DFT results

r²SCAN+rVV10 run on zinc blende AlN doped with 8.33% Sc on the cation sites, no applied stress, one SQS realization with cell contents Al44Sc4N48 finished: effective coordination of Al atoms = 4.0, average bond length of Al = 1.896 Å, effective coordination of Sc atoms = 4.0, average bond length of Sc = 2.052 Å, effective coordination of N atoms = 3.9, average bond length of N = 1.904 Å
r²SCAN+rVV10 run on layered hexagonal AlN alloyed with La (16.7% of the cation sublattice), flat layers imposed, εxx = εyy = -2% referred to the wurtzite phase's (0001) plane, one SQS realization, Al40La8N48 finished: effective coordination of Al atoms = 3.5, average bond length of Al = 1.850 Å, effective coordination of La atoms = 3.8, average bond length of La = 2.331 Å, effective coordination of N atoms = 3.0, average bond length of N = 1.854 Å
r²SCAN+rVV10 run on wurtzite-type AlN with gadolinium substituted on 33.3% of the cation sites, (0001) film, equibiaxial strain +3%, one SQS realization, cell contents Al32Gd16N48 finished: effective coordination of Al atoms = 3.9, average bond length of Al = 1.945 Å, effective coordination of Gd atoms = 4.2, average bond length of Gd = 2.291 Å, effective coordination of N atoms = 3.3, average bond length of N = 1.992 Å
r²SCAN+rVV10 run on zinc blende Al0.83Sc0.17N doped with 2.08% Lu on the cation sites, no applied stress, one SQS realization with cell contents Al39Sc8LuN48 finished: effective coordination of Al atoms = 4.0, average bond length of Al = 1.903 Å, effective coordination of Sc atoms = 4.0, average bond length of Sc = 2.062 Å, effective coordination of Lu atoms = 4.0, average bond length of Lu = 2.130 Å
r²SCAN+rVV10 run on wurtzite AlN with Dy on 33.3% of the cation sites, stress-free, one quasi-random Al32Dy16N48 cell finished: effective coordination of Al atoms = 3.9, average bond length of Al = 1.922 Å, effective coordination of Dy atoms = 4.0, average bond length of Dy = 2.232 Å, effective coordination of N atoms = 3.4, average bond length of N = 1.966 Å
r²SCAN+rVV10 run on B-doped AlN in the planar-constrained layered hexagonal phase (16.7% cation substitution, dopants sequentially filling neighboring (0001) planes), fully relaxed Al40B8N48 supercell finished: effective coordination of Al atoms = 3.9, average bond length of Al = 1.882 Å, effective coordination of B atoms = 3.2, average bond length of B = 1.554 Å, effective coordination of N atoms = 3.5, average bond length of N = 1.796 Å
r²SCAN+rVV10 run on rock salt-type AlN:Nd (8.33% of cations), no applied stress, one SQS realization with cell contents Al44Nd4N48 finished: effective coordination of Al atoms = 5.3, average bond length of Al = 2.014 Å, effective coordination of Nd atoms = 6.2, average bond length of Nd = 2.373 Å, effective coordination of N atoms = 5.0, average bond length of N = 2.020 Å
r²SCAN+rVV10 run on wurtzite AlN with Sc on 50% of the cation sites, (0001) film at -2% biaxial strain, one quasi-random Al24Sc24N48 cell finished: effective coordination of Al atoms = 4.0, average bond length of Al = 1.905 Å, effective coordination of Sc atoms = 4.0, average bond length of Sc = 2.076 Å, effective coordination of N atoms = 3.8, average bond length of N = 1.971 Å
r²SCAN+rVV10 run on Hf,C-codoped wurtzite Al0.67Sc0.33N with 2.08% of the cation sites occupied by Hf and 2.08% of the anion sites by C, no applied stress, one SQS realization with cell contents Al31Sc16HfCN47 finished: effective coordination of Al atoms = 4.0, average bond length of Al = 1.913 Å, effective coordination of Sc atoms = 4.0, average bond length of Sc = 2.080 Å, effective coordination of Hf atoms = 4.0, average bond length of Hf = 2.035 Å
r²SCAN+rVV10 run on O-substituted wurtzite Al0.75Sc0.25N (anion-site fraction 6.25%) with compensating cation vacancies (cation-site fraction 2.08%), (0001) film, equibiaxial strain +3%, one SQS realization, cell contents Al35Sc12N45O3 finished: effective coordination of Al atoms = 4.0, average bond length of Al = 1.917 Å, effective coordination of Sc atoms = 4.2, average bond length of Sc = 2.105 Å, effective coordination of N atoms = 3.8, average bond length of N = 1.953 Å
r²SCAN+rVV10 run on wurtzite-type AlN with boron substituted on 2.08% of the cation sites, no applied stress, one SQS realization with cell contents Al47BN48 finished: effective coordination of Al atoms = 4.0, average bond length of Al = 1.887 Å, effective coordination of B atoms = 4.0, average bond length of B = 1.670 Å, effective coordination of N atoms = 4.0, average bond length of N = 1.879 Å
r²SCAN+rVV10 run on layered hexagonal phase of AlN with zirconium on 18.8% of the cation sites and a compensating cation-vacancy concentration of 6.25% of those sites, constrained to stay flat, no applied stress, one SQS realization with cell contents Al36Zr9N48 finished: effective coordination of Al atoms = 4.4, average bond length of Al = 1.949 Å, effective coordination of Zr atoms = 4.7, average bond length of Zr = 2.095 Å, effective coordination of N atoms = 4.1, average bond length of N = 1.975 Å
r²SCAN+rVV10 run on zinc blende Al0.67Sc0.33N with P on 8.33% of the anion sites, no applied stress, one SQS realization with cell contents Al32Sc16P4N44 finished: effective coordination of Al atoms = 3.7, average bond length of Al = 1.918 Å, effective coordination of Sc atoms = 3.9, average bond length of Sc = 2.096 Å, effective coordination of N atoms = 3.8, average bond length of N = 1.954 Å
r²SCAN+rVV10 run on antipolar o-ZrO2 (Pbca) doped with 3.12 cat.% Al and with F on 1.56% of the anion sites, no applied stress, one SQS realization with cell contents Zr31AlO63F finished: effective coordination of Al atoms = 4.8, average bond length of Al = 1.930 Å, effective coordination of Zr atoms = 6.8, average bond length of Zr = 2.148 Å, effective coordination of O atoms = 3.4, average bond length of O = 2.138 Å
r²SCAN+rVV10 run on layered hexagonal phase of AlN with silicon on 6.25% of the cation sites and a compensating cation-vacancy concentration of 2.08% of those sites, constrained to stay flat, no applied stress, one SQS realization with cell contents Al44Si3N48 finished: effective coordination of Al atoms = 4.6, average bond length of Al = 1.938 Å, effective coordination of Si atoms = 4.2, average bond length of Si = 1.816 Å, effective coordination of N atoms = 4.5, average bond length of N = 1.929 Å
r²SCAN+rVV10 run on wurtzite Al0.75Sc0.25N with Hf on 6.25% of the cation sites and compensating vacancies on 2.08% of the cation sites, (0001) film at -3% biaxial strain, one quasi-random Al32Sc12Hf3N48 cell finished: effective coordination of Al atoms = 4.0, average bond length of Al = 1.880 Å, effective coordination of Sc atoms = 3.9, average bond length of Sc = 2.055 Å, effective coordination of Hf atoms = 4.4, average bond length of Hf = 2.066 Å
r²SCAN+rVV10 run on wurtzite-type Al0.67Sc0.33N with gallium substituted on 16.7% of the cation sites, no applied stress, one SQS realization with cell contents Al24Sc16Ga8N48 finished: effective coordination of Al atoms = 4.0, average bond length of Al = 1.905 Å, effective coordination of Sc atoms = 4.0, average bond length of Sc = 2.075 Å, effective coordination of Ga atoms = 4.0, average bond length of Ga = 1.964 Å
r²SCAN+rVV10 run on (Al, Ta) co-doped monoclinic HfO2 (P21/c) with 6.25% Al and 6.25% Ta on the cation sites, film constrained in plane to the (001) net of the polar phase, biaxially strained by -2%, own lowest-energy orientation, alloy modeled by one Hf28Al2Ta2O64 SQS finished: effective coordination of Al atoms = 5.5, average bond length of Al = 1.936 Å, effective coordination of Hf atoms = 6.6, average bond length of Hf = 2.105 Å, effective coordination of Ta atoms = 6.6, average bond length of Ta = 2.027 Å
r²SCAN+rVV10 run on layered hexagonal Al0.75Sc0.25N alloyed with Y (8.33% of the cation sublattice), flat layers imposed, no applied stress, one SQS realization with cell contents Al32Sc12Y4N48 finished: effective coordination of Al atoms = 4.4, average bond length of Al = 1.977 Å, effective coordination of Y atoms = 4.9, average bond length of Y = 2.219 Å, effective coordination of Sc atoms = 4.8, average bond length of Sc = 2.115 Å
r²SCAN+rVV10 run on zinc blende AlN with Ge on 18.8% of the cation sites and compensating vacancies on 6.25% of the cation sites, stress-free, one quasi-random Al36Ge9N48 cell finished: effective coordination of Al atoms = 3.9, average bond length of Al = 1.885 Å, effective coordination of Ge atoms = 3.8, average bond length of Ge = 1.859 Å, effective coordination of N atoms = 3.7, average bond length of N = 1.880 Å
r²SCAN+rVV10 run on layered hexagonal AlN alloyed with Sc (8.33% of the cation sublattice), flat layers imposed, εxx = εyy = +3% referred to the wurtzite phase's (0001) plane, one SQS realization, Al44Sc4N48 finished: effective coordination of Al atoms = 4.2, average bond length of Al = 1.904 Å, effective coordination of Sc atoms = 4.7, average bond length of Sc = 2.058 Å, effective coordination of N atoms = 4.2, average bond length of N = 1.914 Å
r²SCAN+rVV10 run on wurtzite AlN co-doped with Mg (8.33% of cation sites) and Ti (8.33% of cation sites), no applied stress, one SQS realization with cell contents Al40Mg4Ti4N48 finished: effective coordination of Al atoms = 4.0, average bond length of Al = 1.891 Å, effective coordination of Mg atoms = 4.0, average bond length of Mg = 2.043 Å, effective coordination of Ti atoms = 3.9, average bond length of Ti = 1.923 Å
r²SCAN+rVV10 run on layered hexagonal (held flat) Al0.75Sc0.25N with La on 2.08% of the cation sites, stress-free, one quasi-random Al35Sc12LaN48 cell finished: effective coordination of Al atoms = 4.5, average bond length of Al = 1.971 Å, effective coordination of Sc atoms = 4.8, average bond length of Sc = 2.106 Å, effective coordination of La atoms = 4.9, average bond length of La = 2.298 Å
r²SCAN+rVV10 run on ZB AlN containing 8.33% zinc and 4.17% tantalum (cation basis), no applied stress, one SQS realization with cell contents Al42Zn4Ta2N48 finished: effective coordination of Al atoms = 3.9, average bond length of Al = 1.890 Å, effective coordination of Ta atoms = 4.0, average bond length of Ta = 1.938 Å, effective coordination of Zn atoms = 3.9, average bond length of Zn = 2.020 Å
r²SCAN+rVV10 run on wurtzite AlN co-doped with Be (12.5% of cation sites) and Ti (12.5% of cation sites), no applied stress, one SQS realization with cell contents Al36Be6Ti6N48 finished: effective coordination of Al atoms = 4.0, average bond length of Al = 1.885 Å, effective coordination of Ti atoms = 3.9, average bond length of Ti = 1.914 Å, effective coordination of Be atoms = 3.9, average bond length of Be = 1.815 Å
r²SCAN+rVV10 run on (Mg, Ta) co-doped layered hexagonal AlN with 33.3% Mg and 16.7% Ta on the cation sites, layers held flat, no applied stress, one SQS realization with cell contents Al24Mg16Ta8N48 finished: effective coordination of Al atoms = 4.5, average bond length of Al = 1.967 Å, effective coordination of Ta atoms = 4.7, average bond length of Ta = 2.010 Å, effective coordination of Mg atoms = 4.8, average bond length of Mg = 2.095 Å
r²SCAN+rVV10 run on layered hexagonal phase of Al0.67Sc0.33N with silicon on 12.5% of the cation sites and a compensating cation-vacancy concentration of 4.17% of those sites, constrained to stay flat, no applied stress, one SQS realization with cell contents Al24Sc16Si6N48 finished: effective coordination of Al atoms = 4.5, average bond length of Al = 1.968 Å, effective coordination of Sc atoms = 4.7, average bond length of Sc = 2.099 Å, effective coordination of Si atoms = 3.9, average bond length of Si = 1.811 Å
r²SCAN+rVV10 run on Al+Ta co-substituted Hf0.5Zr0.5O2 with the tetragonal P42/nmc structure (cation-site fractions: 6.25% Al, 6.25% Ta), film constrained in plane to the (001) net of the polar phase, biaxially strained by +2%, own lowest-energy orientation, alloy modeled by one Hf14Zr14Al2Ta2O64 SQS (remark: the tetragonal cell is distorted, and is tetragonal only on average) finished: effective coordination of Al atoms = 4.0, average bond length of Al = 1.807 Å, effective coordination of Hf atoms = 6.2, average bond length of Hf = 2.122 Å, effective coordination of Zr atoms = 5.9, average bond length of Zr = 2.120 Å
r²SCAN+rVV10 run on t-phase (P42/nmc) Hf0.5Zr0.5O2 with Al and Ti dopants on 12.5% and 6.25% of the cation sites and compensating vacancies on 3.12% of the O sublattice, no applied stress, one SQS realization with cell contents Hf13Zr13Al4Ti2O62 finished: effective coordination of Al atoms = 4.4, average bond length of Al = 1.825 Å, effective coordination of Hf atoms = 6.6, average bond length of Hf = 2.132 Å, effective coordination of Zr atoms = 6.2, average bond length of Zr = 2.125 Å
r²SCAN+rVV10 run on wurtzite-type Al0.67Sc0.33N with boron substituted on 16.7% of the cation sites, no applied stress, one SQS realization with cell contents Al24Sc16B8N48 finished: effective coordination of Al atoms = 4.0, average bond length of Al = 1.898 Å, effective coordination of Sc atoms = 4.1, average bond length of Sc = 2.094 Å, effective coordination of B atoms = 3.1, average bond length of B = 1.538 Å
r²SCAN+rVV10 run on zinc blende Al0.67Sc0.33N doped with 8.33% In on the cation sites, no applied stress, one SQS realization with cell contents Al28Sc16In4N48 finished: effective coordination of Al atoms = 4.0, average bond length of Al = 1.915 Å, effective coordination of Sc atoms = 4.0, average bond length of Sc = 2.076 Å, effective coordination of In atoms = 4.0, average bond length of In = 2.133 Å
r²SCAN+rVV10 run on cation–anion codoped Pca2₁ Hf0.5Zr0.5O2 (Al on 3.12% of cation sites, F on 1.56% of anion sites), no applied stress, one SQS realization with cell contents Zr16Hf15AlO63F finished: effective coordination of Al atoms = 6.0, average bond length of Al = 1.946 Å, effective coordination of Hf atoms = 6.7, average bond length of Hf = 2.128 Å, effective coordination of Zr atoms = 6.7, average bond length of Zr = 2.142 Å